DFT (r2SCAN) predicts that wurtzite boron monophosphide has a magnetic moment of 0.0 μB/atom.

DFT (r2SCAN) gives monoclinic rubidium dimolybdate (Rb2Mo2O7) in #15 a magnetic moment of 0.0 μB/atom.

DFT (r2SCAN) predicts that tetragonal CaLaS2F in #129 has a magnetic moment of 0.0 μB/atom.

DFT (r2SCAN) predicts that rhombohedral BaNb2O3(PO4)2 in #167 has a magnetic moment of 0.0 μB/atom.

DFT (r2SCAN) gives Ba2LaTaO6 in C2/m a magnetic moment of 0.0 μB/atom.

DFT (r2SCAN) gives Rb2ScAlGe2 in P-4m2 a magnetic moment of 0.0 μB/atom.

DFT-PBE predicts that cubic PdCu5 in #216 has a magnetic moment of 0.0 μB/atom.

rev-vdW-DF2 gives cubic magnesium wolframate (MgWO4) in #216 a magnetic moment of 0.0 μB/atom.

DFT (r2SCAN) gives tetragonal MgIr3B2 in #119 a magnetic moment of 0.0 μB/atom.

r²SCAN+rVV10 predicts that monoclinic RuAsTe in #14 has a magnetic moment of 0.0 μB/atom.

DFT (r2SCAN) gives monoclinic Sc5TaN6 in #12 a magnetic moment of 0.0 μB/atom.

DFT (r2SCAN) gives Cu2Re3Se6 in C2/c a magnetic moment of 0.0 μB/atom.

r²SCAN+rVV10 gives monoclinic Sr2RhSbO6 in #14 a magnetic moment of 0.0 μB/atom.

DFT (r2SCAN) gives GdNiGe in Pnma a magnetic moment of 0.0 μB/atom.

DFT (r2SCAN) predicts that tetragonal Li2Ca2Ta3O10 in #139 has a magnetic moment of 0.0 μB/atom.

r²SCAN+rVV10 gives KBaAs in F-43m a magnetic moment of 0.0 μB/atom.